Simulation summary

| Formula | Symmetry | Case | Functional | Remark | Result |
|---|---|---|---|---|---|
| ordered Hf₀.₅Zr₀.₂₅Ti₀.₂₅O₂ | P4̄2m | +0.75% isotropic strain within the (001) plane | PET-OMat-S (machine-learned potential) | without LO-TO splitting | highest Γ-point phonon frequency 719 1/cm |
| orthorhombic GeSe | - | -1.6% isotropic strain within the (100) plane | rev-vdW-DF2 | - | strain energy per atom 4.115 meV/atom; average in-plane stress (tensile positive) -1.743 GPa |
| NaLaZr2O6 | Imm2 | - | HSE06@PBE | - | computed smallest direct gap 5.799 eV |
| ordered MgSn₀.₅Ge₀.₅O₃ | R3 | - | PET-OMat-S (machine-learned potential) | - | mean atomic volume 11 A^3/atom |
| CuAu-ordered GaAs₀.₅Sb₀.₅ | P4̄m2 | - | LDA | - | lowest optical phonon frequency at Γ (imaginary shown as negative) 60.29 1/cm |
| Ga6N5P | Cm | +3% biaxial strain in the (001) plane | GGA-PBE | - | first-shell N bond distance (max.) 2.091 Å; strain perpendicular to the (001) plane -2.087 % |
| In₄O₄SSe | Pmmm | -1% isotropic strain within the (001) plane | GGA-PBEsol | - | first-shell In bond distance (max.) 2.228 Å; strain perpendicular to the (001) plane 0.839 % |
| CuZnS2 | P3m1 | +3% biaxial strain in the (0001) plane, other dimensions held | PET-MAD-S 1.6 (machine-learned potential) | - | strain energy per atom 16.75 meV/atom; average in-plane stress (tensile positive) 4.536 GPa |
| intermetallic Co₂PtPd | Pmmm | -1.5% isotropic strain within the (001) plane | GGA-PBEsol | - | net magnetic moment μ 1.1 μ_B/atom |
| nickel tin antimonide (Ni₉Sn₂Sb) | I4/mmm | uniaxial strain ε = +3% along [100] | LDA | doubtful: the average over energy may be far from the value at the Fermi level itself, and can even change the other way | electronic DOS in a window of about ±0.4 eV centered on the Fermi energy 0.904 states/eV per atom |
| ordered In₀.₅Ga₀.₅S₀.₅Se₀.₅ | - | 2D sheet, +1.5% in-plane biaxial strain | HSE | - | computed E_g 2.4 eV |
| lead tin titanium oxide (Pb₂SnTiO₆) | P4mm | uniaxial strain ∥ [110]: +2.4%, transverse dimensions constant | GGA-PBE | - | hole conductivity effective mass (directional harmonic mean) 0.655 mₑ; strain energy per atom 4.592 meV/atom; longitudinal stress in uniaxial tension (+) or compression (−) 4.654 GPa |
| nickel silicide (Ni₇Si₄) | P6̄m2 | - | MACE-MPA-0 (machine-learned potential) | - | mean atomic volume 12 A^3/atom |
| θ-TaN | - | uniaxial strain ∥ [0001]: +3.6%, transverse dimensions constant | GGA-PBEsol | - | lowest optical phonon frequency at Γ (imaginary shown as negative) 483.9 1/cm |
| ordered SnS₀.₅Se₀.₅ | Pmm2 | uniaxial strain ε = -1.5% along [010] | GGA-PBEsol | - | lowest optical phonon frequency at Γ (imaginary shown as negative) -25.32 1/cm |
| GeSb₂SeTe₃ | - | 2D sheet | LDA | doubtful | E_vac − E_CBM 4.5 eV |
| RbLi7Co2O6 | C2/m | - | PBE+U | - | max. atomic spin moment m_s 2.570 μB |
| ordered GeS₀.₅Se₀.₅ | P2₁/m | - | LDA | - | mean atomic volume 20 A^3/atom |
| GaTaO4 | P3121 | - | TPSS | - | computed smallest direct gap 5.155 eV |
| weberite Na₂NiGaF₇ | - | - | PBE+U | - | E_form -2.8 eV per atom |
| GaAlP2 | R3m | +3% biaxial strain in the (11-20) plane, other dimensions held | PBE+D3(BJ) | - | hole conductivity effective mass (directional harmonic mean) 0.252 mₑ |
| niobium selenide (NbSe₂) | - | 2D sheet, +2.4% in-plane biaxial strain | GGA-PBE | - | lowest optical phonon frequency at Γ (imaginary shown as negative) 117.8 1/cm |
| GeSi₂N₄ | Pm | uniaxial strain ε = -1.6% along [001] | HSE06@PBE | - | computed smallest direct gap 5.433 eV |
| niobium molybdenum tin sulfide (NbMoSn₂S₈) | Pmm2 | +1.5% isotropic strain within the (010) plane | PBE+D3(BJ) | - | mean atomic volume 21 A^3/atom |